DFT results

Calculations on Al1 Si3 Zr2 (space group Amm2) with r2SCAN meta-GGA yield a reflectance (450 nm) of 49 %, a reflectance (550 nm) of 50 %, a reflectance (633 nm) of 48 % and a reflectance (650 nm) of 48 %. Calculations on Al5 Sr2 Zn3 (space group Ibam) with r2SCAN meta-GGA yield a reflectance (450 nm) of 57 %, a reflectance (550 nm) of 55 %, a reflectance (633 nm) of 56 % and a reflectance (650 nm) of 56 %. With r2SCAN meta-GGA, we obtain for Ag1 Ba2 In4 Sn3 (space group P-4m2) a reflectance (450 nm) of 59 %, a reflectance (550 nm) of 58 %, a reflectance (633 nm) of 55 % and a reflectance (650 nm) of 55 %. Calculations on Au1 Hf3 N2 (space group P6$_3$/mmc) with r2SCAN meta-GGA yield a reflectance (450 nm) of 47 %, a reflectance (550 nm) of 58 %, a reflectance (633 nm) of 62 % and a reflectance (650 nm) of 64 %. With r2SCAN meta-GGA, we obtain for Ga3 Ge2 Pt1 Sc1 Y2 (space group Amm2) a reflectance (450 nm) of 55 %, a reflectance (550 nm) of 51 %, a reflectance (633 nm) of 52 % and a reflectance (650 nm) of 52 %. With r2SCAN meta-GGA, we obtain for Al1 Cr1 Ru1 V1 (space group F-43m) a reflectance (450 nm) of 52 %, a reflectance (550 nm) of 51 %, a reflectance (633 nm) of 50 % and a reflectance (650 nm) of 50 %. With r2SCAN meta-GGA, we obtain for In1 Zn13 (space group Fm-3c) a reflectance (450 nm) of 79 %, a reflectance (550 nm) of 78 %, a reflectance (633 nm) of 78 % and a reflectance (650 nm) of 79 %. Calculations on Al8 Mg1 Pt6 (space group R-3) with r2SCAN meta-GGA yield a reflectance (450 nm) of 46 %, a reflectance (550 nm) of 39 %, a reflectance (633 nm) of 43 % and a reflectance (650 nm) of 45 %. Calculations on Fe3 Mn1 O12 Sr4 (space group Im-3m) with r²SCAN+U yield a reflectance (450 nm) of 33 %, a reflectance (550 nm) of 20 %, a reflectance (633 nm) of 21 % and a reflectance (650 nm) of 23 %. With r2SCAN meta-GGA, we obtain for Ga1 Ge1 Pt4 (space group P4/mmm) a reflectance (450 nm) of 47 %, a reflectance (550 nm) of 64 %, a reflectance (633 nm) of 62 % and a reflectance (650 nm) of 62 %. Calculations on Al12 Ni6 Sr1 (space group R-3m) with r2SCAN meta-GGA yield a reflectance (450 nm) of 55 %, a reflectance (550 nm) of 60 %, a reflectance (633 nm) of 59 % and a reflectance (650 nm) of 60 %. With r2SCAN meta-GGA, we obtain for Nb1 Pd12 Sc3 (space group P4/mmm) a reflectance (450 nm) of 63 %, a reflectance (550 nm) of 57 %, a reflectance (633 nm) of 57 % and a reflectance (650 nm) of 58 %. With r2SCAN meta-GGA, we obtain for Ga6 Hf1 Zn1 (space group P4/mmm) a reflectance (450 nm) of 73 %, a reflectance (550 nm) of 76 %, a reflectance (633 nm) of 76 % and a reflectance (650 nm) of 76 %. Calculations on Fe1 La6 Sn2 (space group Fm-3m) with r2SCAN meta-GGA yield a reflectance (450 nm) of 53 %, a reflectance (550 nm) of 51 %, a reflectance (633 nm) of 48 % and a reflectance (650 nm) of 49 %. Calculations on Hf1 Ni1 P1 (space group P-6m2) with r2SCAN meta-GGA yield a reflectance (450 nm) of 43 %, a reflectance (550 nm) of 39 %, a reflectance (633 nm) of 42 % and a reflectance (650 nm) of 45 %. With r2SCAN meta-GGA, we obtain for Ni2 Rh5 Y2 Zn1 (space group P4/mbm) a reflectance (450 nm) of 57 %, a reflectance (550 nm) of 62 %, a reflectance (633 nm) of 67 % and a reflectance (650 nm) of 67 %. With r2SCAN meta-GGA, we obtain for Heusler GdPd$_2$In a reflectance (450 nm) of 25 %, a reflectance (550 nm) of 40 %, a reflectance (633 nm) of 60 % and a reflectance (650 nm) of 66 %. Calculations on Cu1 Hf4 Si1 (space group P4/mcc) with r2SCAN meta-GGA yield a reflectance (450 nm) of 47 %, a reflectance (550 nm) of 54 %, a reflectance (633 nm) of 54 % and a reflectance (650 nm) of 54 %. With r2SCAN meta-GGA, we obtain for Y1 Zn5 (space group P6/mmm) a reflectance (450 nm) of 52 %, a reflectance (550 nm) of 56 %, a reflectance (633 nm) of 63 % and a reflectance (650 nm) of 66 %. Calculations on C1 Co2 Sc1 Si1 (space group Cmcm) with r2SCAN meta-GGA yield a reflectance (450 nm) of 45 %, a reflectance (550 nm) of 49 %, a reflectance (633 nm) of 53 % and a reflectance (650 nm) of 54 %. Calculations on Zr2RuAl3 (space group R-3m) with r2SCAN meta-GGA yield a reflectance (450 nm) of 49 %, a reflectance (550 nm) of 54 %, a reflectance (633 nm) of 58 % and a reflectance (650 nm) of 58 %. Calculations on Ca2 Ge1 Pt3 (space group R-3m) with r2SCAN meta-GGA yield a reflectance (450 nm) of 59 %, a reflectance (550 nm) of 62 %, a reflectance (633 nm) of 65 % and a reflectance (650 nm) of 65 %. Calculations on Ag12 Ga1 Mg3 (space group P4/mmm) with r2SCAN meta-GGA yield a reflectance (450 nm) of 53 %, a reflectance (550 nm) of 79 %, a reflectance (633 nm) of 89 % and a reflectance (650 nm) of 91 %. Calculations on Ag3 Ca1 Sc2 (space group P4/mmm) with r2SCAN meta-GGA yield a reflectance (450 nm) of 42 %, a reflectance (550 nm) of 41 %, a reflectance (633 nm) of 49 % and a reflectance (650 nm) of 53 %.